{"compound": "N on O's site in amorphous In-Ga oxide (In:Ga = 2:1)", "system": "at an O site originally bonded to Ga at 1.90 Å, In at 2.03 Å, In at 2.18 Å", "method": "r2SCAN", "remark": "a learned potential made the glass; not checked against measurements, and a related check on crystals missed; one site in one model", "reaction energy of filling the O vacancy (negative if favourable) (from ½N2, charge 0 when empty and -1 when filled, Fermi level at the conduction band minimum) [eV]": 1.49, "reaction energy of filling the O vacancy (negative if favourable) (from ½N2, charge +2 when empty and -1 when filled, Fermi level at the conduction band minimum) [eV]": 2.17}